{"compound": "wurtzite BP", "space_group": "P63mc", "measured": "BP (F-43m): band gap 2.1 eV", "method": "HSE06", "calculated bandgap energy [eV]": 1.67}
{"compound": "Ca3Al2As4", "space_group": "#15", "method": "QSGW", "calculated bandgap energy [eV]": 1.96}
{"compound": "CaMn2Sb2", "space_group": "#11", "system": "at the lattice parameters of CaMn2Bi2", "method": "PBEsol+DMFT", "calculated bandgap energy [eV]": 0.00}
{"compound": "Be2Mg2SeTe3", "space_group": "#160", "method": "optB86b-vdW", "calculated bandgap energy [eV]": 1.98}
{"compound": "Nb4ZnSnC2", "space_group": "#187", "method": "HSEsol", "calculated bandgap energy [eV]": 0.00}
{"compound": "Cd2HgMgS4", "space_group": "#160", "method": "PBEsol", "calculated bandgap energy [eV]": 0.71}
{"compound": "Ni3Ag3Sn2", "space_group": "#187", "method": "r2SCAN", "calculated bandgap energy [eV]": 0.00}
{"compound": "TaTiSi", "space_group": "P-62m", "system": "on the lattice of ZrTiSi", "method": "HISS", "calculated bandgap energy [eV]": 0.00}
{"compound": "Cu3InAl2", "space_group": "#123", "method": "HSE06", "calculated bandgap energy [eV]": 0.00}
{"compound": "TiSn3Se8", "space_group": "#10", "system": "ε = +3.6% along [100], all other strain components zero", "method": "rev-vdW-DF2", "calculated bandgap energy [eV]": 0.00}
{"compound": "Mg3ZnSe4", "space_group": "R-3m", "method": "RS-DDH", "calculated bandgap energy [eV]": 1.82}
{"compound": "MgNb2Ni3", "space_group": "P4/mmm", "method": "HSEsol", "calculated bandgap energy [eV]": 0.00}